Simulation summary

Task: estimate the r2SCAN with HSE06 band edges result for sulfur incorporated on the phosphorus sublattice (S_P) in Li3P7 (P212121, orthorhombic) (Wyckoff site 4a, x = 0.03, y = 0.93, z = 0.23) (remark: further charges may be stable).
Answer: trap level Et − Ev (+1/-1) 1.47 eV and trap depth Ec − Et (+1/-1) 1.07 eV

Q: What does r2SCAN+rVV10 give for CrSbTe4 (C2/m, monoclinic)?
A: The Fermi-level density of states g(EF) in the presence of SOC is 0.43 per eV per atom.

Q: What does DFT-r2SCAN give for a random alloy of Gd0.25Y0.75AlO3 (Pnma)?
A: The average sphere-integrated spin moment magnitude per Gd atom is 6.86 μB.

Task: estimate the DFT-r2SCAN result for a random mixed crystal of Zr2Si0.25Rh0.75 (I4/mcm, tetragonal).
Answer: E_f -0.6 eV per atom

Task: estimate the DFT-HSE06 result for a (10-10)-oriented surface of SrB12H12 (P31c, trigonal) (top layer H, then a half-occupied layer of H, BH and BH, from the bulk band edges).
Answer: CBM depth below vacuum 1.4 eV

Q: What does DFT-HSE06 give for a (60-1)-oriented surface of CaSb2O4 (C2/m, monoclinic) (top layer a half-occupied layer of Sb, then O, O, O, a half-occupied layer of Sb, Ca, a half-occupied layer of Sb, O, O, O, O, O, a half-occupied layer of Sb and Ca, from the bulk band edges)?
A: The IP is 5.7 eV.

Task: estimate the DFT-r2SCAN result for the chlorine–gallium complex (Cl_O–Ga_Al) in sapphire (Al2O3).
Answer: trap level Et − Ev (+2/+1) -0.53 eV and trap level Et − Ev (+1/-1) 5.84 eV

Task: estimate the r2SCAN+rVV10 result for a (100)-oriented surface of CaMnSb2 (P4/nmm, tetragonal) (top layer CaMnSb2, then CaMnSb2).
Answer: local magnetic moment of the topmost Mn atoms 4.09 μB

Task: estimate the DFT-r2SCAN result for the (001) surface of Mn2CoAl3 (P4/mmm) (ending in Al over Mn, Al and Co).
Answer: vacuum work function 4.2 eV

Task: estimate the DFT-r2SCAN result for a (11-20)-oriented surface of CoAuS2 (R-3m, rhombohedral) (top layer CoAuS2, then CoAuS2).
Answer: change in distance of the outermost S atoms from the slab midplane on relaxation 0.01 Å, change in distance of the outermost Co atoms from the slab midplane on relaxation -0.24 Å and change in distance of the outermost Au atoms from the slab midplane on relaxation -0.35 Å

Task: estimate the r2SCAN with HSE06 band edges result for molybdenum incorporated on the titanium sublattice (Mo_Ti) in anatase TiO2 (I41/amd, tetragonal) (remark: further charges may be stable).
Answer: trap level Et − Ev (+2/+1) 2.89 eV and trap depth Ec − Et (+2/+1) 0.75 eV

Q: What does r2SCAN+rVV10 with HSE06 band edges give for antisite tellurium on the selenium sublattice (Te_Se) in ordered MgTe0.5Se0.5 (I-42d, tetragonal)?
A: The zero-phonon energy for electron capture at a centre of charge +1 is 3.05 eV, the relaxation energy for electron capture in charge state +1 is 0.39 eV, the avg. phonon energy (e⁻ capture at q = +1) is 26 meV, the HR factor S, lower limit (e⁻ capture, charge state +1) is 14.9, the classical activation energy for non-radiative electron capture by a centre of charge +1 is 4.49 eV and the free-to-bound emission peak (radiative electron capture, initial q = +1) is 2.66 eV.

Task: estimate the DFT-r2SCAN result for the nitrogen–lithium complex (N_O–Li_i) in quartz (SiO2) (P3221, trigonal).
Answer: Eb ((N_O-Li_i)⁺¹ formed from N_O⁰ + Li_i⁺¹, energy cost of separating the pair) 0.15 eV and Eb ((N_O-Li_i)⁰ formed from N_O⁻¹ + Li_i⁺¹, energy cost of separating the pair) 1.54 eV

In the lab, MoSe2 (P63/mmc) shows a cohesive energy of 4.55 eV per atom (heats of formation) and a density of 6.9 g/cm³ (2H).
Q: What does r2SCAN+rVV10 give for 2H-MoSe2 (P63/mmc)?
A: The formation energy relative to the convex hull is 6 meV atom⁻¹, the cohesive energy is 4.55 eV per atom and the ρ is 6.72 g/cm^3.

Q: What does DFT-r2SCAN give for a (110)-oriented surface of Cr3Si-type Nb3Sb (top layer Nb, then Nb and Nb)?
A: The vacuum work function is 3.6 eV.

Q: What does r2SCAN with HSE06 band edges give for antisite niobium on the tantalum sublattice (Nb_Ta) in ordered LiTa0.5Nb0.5O3 (R3, rhombohedral) (remark: further charges may be stable)?
A: The PL FWHM (300 K, electron capture, initial charge +3) is 0.81 eV.